Computed values

[r2SCAN + SOC] orthorhombic Na3NbOF6 in P212121: magnitude of the valence-band spin splitting = 4 meV, spin splitting of the conduction band = 0.00 meV
[r2SCAN + SOC] monoclinic Ba2Ca(HPO4)2(H2PO4)2 in P21/c: magnitude of the valence-band spin splitting = 0.00 meV, spin-splitting parameter α of the valence band = 0.00 eV Å, spin splitting of the conduction band = 0.00 meV, spin-splitting strength α in the conduction band = 0.00 eV Å
[r2SCAN + SOC] PbHSe in P21/c: magnitude of the valence-band spin splitting = 0.00 meV, spin-splitting parameter α of the valence band = 0.00 eV Å, spin splitting of the conduction band = 0.00 meV, spin-splitting strength α in the conduction band = 0.00 eV Å
[r2SCAN + SOC] tetragonal SrPbZn2F8 in I-4: magnitude of the valence-band spin splitting = 3 meV, spin splitting of the conduction band = 0.00 meV, spin-splitting strength α in the conduction band = 0.09 eV Å
[r2SCAN + SOC] tetragonal TlCl2 in I41/a: magnitude of the valence-band spin splitting = 0.00 meV, spin-splitting parameter α of the valence band = 0.00 eV Å, spin splitting of the conduction band = 0.00 meV, spin-splitting strength α in the conduction band = 0.00 eV Å
[r2SCAN + SOC] triclinic K2LiV5O14·5H2O in P-1: magnitude of the valence-band spin splitting = 0.00 meV, spin-splitting parameter α of the valence band = 0.00 eV Å, spin splitting of the conduction band = 0.00 meV, spin-splitting strength α in the conduction band = 0.00 eV Å
[r2SCAN + SOC] tetragonal CsBaMg2F7 in P4/mmm: magnitude of the valence-band spin splitting = 0.00 meV, spin-splitting parameter α of the valence band = 0.00 eV Å, spin splitting of the conduction band = 0.00 meV, spin-splitting strength α in the conduction band = 0.00 eV Å
[r2SCAN + SOC] C18H12N2O2Pt in P21/c: magnitude of the valence-band spin splitting = 0.00 meV, spin-splitting parameter α of the valence band = 0.00 eV Å, spin splitting of the conduction band = 0.00 meV, spin-splitting strength α in the conduction band = 0.00 eV Å
[r2SCAN + SOC] monoclinic Cs2AcScTe4 in P2/m: magnitude of the valence-band spin splitting = 0.00 meV, spin-splitting parameter α of the valence band = 0.00 eV Å, spin splitting of the conduction band = 0.00 meV, spin-splitting strength α in the conduction band = 0.00 eV Å
[r2SCAN + SOC] orthorhombic Li5ScCl8 in Cmmm: magnitude of the valence-band spin splitting = 0.00 meV, spin-splitting parameter α of the valence band = 0.00 eV Å, spin splitting of the conduction band = 0.00 meV, spin-splitting strength α in the conduction band = 0.00 eV Å
[r2SCAN + SOC] triclinic C26H10F8 in P-1: magnitude of the valence-band spin splitting = 0.00 meV, spin-splitting parameter α of the valence band = 0.00 eV Å, spin splitting of the conduction band = 0.00 meV, spin-splitting strength α in the conduction band = 0.00 eV Å
[r2SCAN + SOC] hexagonal In3Ta3O6(BO3)2 in P-62m: magnitude of the valence-band spin splitting = 0.00 meV, spin splitting of the conduction band = 0.00 meV
[r2SCAN + SOC] tetragonal K2PaNbO6 in P4mm: magnitude of the valence-band spin splitting = 130 meV, spin-splitting parameter α of the valence band = 0.59 eV Å, spin splitting of the conduction band = 53 meV
[r2SCAN + SOC] trigonal TlYMgBr6 in P-31c: magnitude of the valence-band spin splitting = 0.00 meV, spin-splitting parameter α of the valence band = 0.00 eV Å, spin splitting of the conduction band = 0.00 meV, spin-splitting strength α in the conduction band = 0.00 eV Å
[r2SCAN + SOC] rhombohedral Li3Tl3CdBr8 in R-3m: magnitude of the valence-band spin splitting = 0.00 meV, spin-splitting parameter α of the valence band = 0.00 eV Å, spin splitting of the conduction band = 0.00 meV, spin-splitting strength α in the conduction band = 0.00 eV Å
[r2SCAN + SOC] α-bismuth(III) oxide in P21/c: magnitude of the valence-band spin splitting = 0.00 meV, spin-splitting parameter α of the valence band = 0.00 eV Å, spin splitting of the conduction band = 0.00 meV, spin-splitting strength α in the conduction band = 0.00 eV Å
[r2SCAN + SOC] monoclinic NaLaSn2Se4 in P2/m: magnitude of the valence-band spin splitting = 0.00 meV, spin-splitting parameter α of the valence band = 0.00 eV Å, spin splitting of the conduction band = 0.00 meV, spin-splitting strength α in the conduction band = 0.00 eV Å
[r2SCAN + SOC] tetragonal Ru2Ge3 in P-4c2: magnitude of the valence-band spin splitting = 0.00 meV, spin splitting of the conduction band = 0.00 meV
[r2SCAN + SOC] rhombohedral KLi2BiCl6 in R-3: magnitude of the valence-band spin splitting = 0.00 meV, spin-splitting parameter α of the valence band = 0.00 eV Å, spin splitting of the conduction band = 0.00 meV, spin-splitting strength α in the conduction band = 0.00 eV Å
[r2SCAN + SOC] monoclinic Rb2(SH)I in P21/m: magnitude of the valence-band spin splitting = 0.00 meV, spin-splitting parameter α of the valence band = 0.00 eV Å, spin splitting of the conduction band = 0.00 meV, spin-splitting strength α in the conduction band = 0.00 eV Å
[r2SCAN + SOC] monoclinic Pb2PdCl6 in P21/c: magnitude of the valence-band spin splitting = 0.00 meV, spin-splitting parameter α of the valence band = 0.00 eV Å, spin splitting of the conduction band = 0.00 meV, spin-splitting strength α in the conduction band = 0.00 eV Å
[r2SCAN + SOC] rhombohedral C21H21OP in R3: magnitude of the valence-band spin splitting = 0.00 meV, spin splitting of the conduction band = 0.00 meV
[r2SCAN + SOC] triclinic Cd2(PO4)(OH) in P-1: magnitude of the valence-band spin splitting = 0.00 meV, spin-splitting parameter α of the valence band = 0.00 eV Å, spin splitting of the conduction band = 0.00 meV, spin-splitting strength α in the conduction band = 0.00 eV Å
[r2SCAN + SOC] monoclinic K3Bi2InS6 in C2/m: magnitude of the valence-band spin splitting = 0.00 meV, spin-splitting parameter α of the valence band = 0.00 eV Å, spin splitting of the conduction band = 0.00 meV, spin-splitting strength α in the conduction band = 0.00 eV Å